tetragonal Zn₅Al₂S₈ (space group No. 119), p-type transport by HSE06 with spin–orbit coupling → Seebeck coefficient S at T = 900 K and doping concentration 1e+18 cm⁻³ 792 μV K⁻¹, Seebeck coefficient S at T = 900 K and doping concentration 1e+19 cm⁻³ 594 μV K⁻¹, Seebeck coefficient S at T = 900 K and doping concentration 1e+20 cm⁻³ 396 μV K⁻¹, Seebeck coefficient S at T = 900 K and doping concentration 1e+21 cm⁻³ 200 μV K⁻¹
ABW-type RbAlSiO₄, p-type transport by r²SCAN with spin–orbit coupling → Seebeck coefficient S at T = 900 K and doping concentration 1e+18 cm⁻³ 812 μV K⁻¹, Seebeck coefficient S at T = 900 K and doping concentration 1e+19 cm⁻³ 614 μV K⁻¹, Seebeck coefficient S at T = 900 K and doping concentration 1e+20 cm⁻³ 416 μV K⁻¹, Seebeck coefficient S at T = 900 K and doping concentration 1e+21 cm⁻³ 218 μV K⁻¹
rhombohedral ScGa(BO₃)₂ (space group No. 148), p-type transport by HSE06 with spin–orbit coupling → Seebeck coefficient S at T = 900 K and doping concentration 1e+18 cm⁻³ 877 μV K⁻¹, Seebeck coefficient S at T = 900 K and doping concentration 1e+19 cm⁻³ 679 μV K⁻¹, Seebeck coefficient S at T = 900 K and doping concentration 1e+20 cm⁻³ 481 μV K⁻¹, Seebeck coefficient S at T = 900 K and doping concentration 1e+21 cm⁻³ 284 μV K⁻¹
shortite Na₂Ca₂(CO₃)₃, p-type transport by r²SCAN with spin–orbit coupling → Seebeck coefficient S at T = 900 K and doping concentration 1e+18 cm⁻³ 776 μV K⁻¹, Seebeck coefficient S at T = 900 K and doping concentration 1e+19 cm⁻³ 577 μV K⁻¹, Seebeck coefficient S at T = 900 K and doping concentration 1e+20 cm⁻³ 379 μV K⁻¹, Seebeck coefficient S at T = 900 K and doping concentration 1e+21 cm⁻³ 185 μV K⁻¹
monoclinic Zn₂HfO₄ (space group No. 12), n-type conduction by HSE06 with spin–orbit coupling → Seebeck coefficient S at T = 900 K and doping concentration 1e+18 cm⁻³ -512 μV K⁻¹, Seebeck coefficient S at T = 900 K and doping concentration 1e+19 cm⁻³ -316 μV K⁻¹, Seebeck coefficient S at T = 900 K and doping concentration 1e+20 cm⁻³ -139 μV K⁻¹
monoclinic GaAl₂Te₃ (space group No. 12), p-type transport by HSE06 with spin–orbit coupling → Seebeck coefficient S at T = 900 K and doping concentration 1e+18 cm⁻³ 637 μV K⁻¹, Seebeck coefficient S at T = 900 K and doping concentration 1e+19 cm⁻³ 439 μV K⁻¹, Seebeck coefficient S at T = 900 K and doping concentration 1e+20 cm⁻³ 245 μV K⁻¹, Seebeck coefficient S at T = 900 K and doping concentration 1e+21 cm⁻³ 85 μV K⁻¹
AgCuCdSnSe4 (space group I-4), electrons by r²SCAN with spin–orbit coupling (remark: The undoped crystal's own electrons and holes change the coefficient by 10 μV/K or more up to 10¹⁸ per cm³ at 300 K, up to 10¹⁹ at 600 K and up to 10¹⁹ at 900 K, and the second set's often at heavier doping and lower temperature too. Those values hang on the gap, and on giving electrons and holes the same relaxation time. r2SCAN usually makes a gap too narrow. HSE06 gives these bands a gap of 0.56 eV) → Seebeck coefficient S at T = 900 K and doping concentration 1e+18 cm⁻³ -66 μV K⁻¹, Seebeck coefficient S at T = 900 K and doping concentration 1e+19 cm⁻³ -91 μV K⁻¹, Seebeck coefficient S at T = 900 K and doping concentration 1e+20 cm⁻³ -119 μV K⁻¹
orthorhombic MgAlON (space group No. 29), p-type transport by r²SCAN with spin–orbit coupling → Seebeck coefficient S at T = 900 K and doping concentration 1e+18 cm⁻³ 739 μV K⁻¹, Seebeck coefficient S at T = 900 K and doping concentration 1e+19 cm⁻³ 541 μV K⁻¹, Seebeck coefficient S at T = 900 K and doping concentration 1e+20 cm⁻³ 343 μV K⁻¹, Seebeck coefficient S at T = 900 K and doping concentration 1e+21 cm⁻³ 154 μV K⁻¹
monoclinic SrGaF₅ (space group No. 15), p-type transport by r²SCAN with spin–orbit coupling (remark: The holes are so heavy that they may hop rather than move in bands, which the calculation assumes) → Seebeck coefficient S at T = 900 K and doping concentration 1e+18 cm⁻³ 906 μV K⁻¹, Seebeck coefficient S at T = 900 K and doping concentration 1e+19 cm⁻³ 708 μV K⁻¹, Seebeck coefficient S at T = 900 K and doping concentration 1e+20 cm⁻³ 510 μV K⁻¹, Seebeck coefficient S at T = 900 K and doping concentration 1e+21 cm⁻³ 311 μV K⁻¹
orthorhombic aluminium oxide (space group No. 33), n-type conduction by r²SCAN with spin–orbit coupling → Seebeck coefficient S at T = 900 K and doping concentration 1e+18 cm⁻³ -516 μV K⁻¹, Seebeck coefficient S at T = 900 K and doping concentration 1e+19 cm⁻³ -320 μV K⁻¹, Seebeck coefficient S at T = 900 K and doping concentration 1e+20 cm⁻³ -142 μV K⁻¹
hexagonal LaZnSn (space group No. 194), n-type conduction by r²SCAN with spin–orbit coupling (remark: The undoped crystal's own electrons and holes change the coefficient by 10 μV/K or more up to 10²¹ per cm³ at 300 K, up to 10²¹ at 600 K and up to 10²¹ at 900 K, and the second set's often at heavier doping and lower temperature too. Those values hang on the overlap, and on giving electrons and holes the same relaxation time. r2SCAN can close a real gap. HSE06 gives these bands no gap) → Seebeck coefficient S at T = 900 K and doping concentration 1e+18 cm⁻³ -43 μV K⁻¹, Seebeck coefficient S at T = 900 K and doping concentration 1e+19 cm⁻³ -43 μV K⁻¹, Seebeck coefficient S at T = 900 K and doping concentration 1e+20 cm⁻³ -45 μV K⁻¹, Seebeck coefficient S at T = 900 K and doping concentration 1e+21 cm⁻³ -43 μV K⁻¹
triclinic Nb₂MoO₈ (space group No. 1), n-type conduction by HSE06 with spin–orbit coupling → Seebeck coefficient S at T = 900 K and doping concentration 1e+18 cm⁻³ -714 μV K⁻¹, Seebeck coefficient S at T = 900 K and doping concentration 1e+19 cm⁻³ -517 μV K⁻¹, Seebeck coefficient S at T = 900 K and doping concentration 1e+20 cm⁻³ -324 μV K⁻¹, Seebeck coefficient S at T = 900 K and doping concentration 1e+21 cm⁻³ -171 μV K⁻¹
double perovskite Ba₂ScNbO₆, p-type transport by HSE06 with spin–orbit coupling → Seebeck coefficient S at T = 900 K and doping concentration 1e+18 cm⁻³ 848 μV K⁻¹, Seebeck coefficient S at T = 900 K and doping concentration 1e+19 cm⁻³ 650 μV K⁻¹, Seebeck coefficient S at T = 900 K and doping concentration 1e+20 cm⁻³ 451 μV K⁻¹, Seebeck coefficient S at T = 900 K and doping concentration 1e+21 cm⁻³ 253 μV K⁻¹
Rb2BaMo2O8 (space group R-3m), holes by r²SCAN with spin–orbit coupling (remark: The holes are so heavy that they may hop rather than move in bands, which the calculation assumes) → Seebeck coefficient S at T = 900 K and doping concentration 1e+18 cm⁻³ 885 μV K⁻¹, Seebeck coefficient S at T = 900 K and doping concentration 1e+19 cm⁻³ 686 μV K⁻¹, Seebeck coefficient S at T = 900 K and doping concentration 1e+20 cm⁻³ 488 μV K⁻¹, Seebeck coefficient S at T = 900 K and doping concentration 1e+21 cm⁻³ 291 μV K⁻¹
Sc(IO3)3 (space group R-3), electrons by r²SCAN with spin–orbit coupling → Seebeck coefficient S at T = 900 K and doping concentration 1e+18 cm⁻³ -786 μV K⁻¹, Seebeck coefficient S at T = 900 K and doping concentration 1e+19 cm⁻³ -587 μV K⁻¹, Seebeck coefficient S at T = 900 K and doping concentration 1e+20 cm⁻³ -388 μV K⁻¹, Seebeck coefficient S at T = 900 K and doping concentration 1e+21 cm⁻³ -188 μV K⁻¹
monoclinic Mg₃PtO₂(BO₃)₂ (space group No. 12), n-type conduction by HSE06 with spin–orbit coupling (remark: The electrons are so heavy that they may hop rather than move in bands, which the calculation assumes) → Seebeck coefficient S at T = 900 K and doping concentration 1e+18 cm⁻³ -848 μV K⁻¹, Seebeck coefficient S at T = 900 K and doping concentration 1e+19 cm⁻³ -650 μV K⁻¹, Seebeck coefficient S at T = 900 K and doping concentration 1e+20 cm⁻³ -451 μV K⁻¹, Seebeck coefficient S at T = 900 K and doping concentration 1e+21 cm⁻³ -250 μV K⁻¹